WPt5 (R32), neutral W-on-Pt antisite (next to 9 Pt and 3 W), 24-atom cell, Pt-rich by DFT-HSE06 (remark: doubtful: it includes the strain energy of another functional's geometry) -> E_form 1.67 eV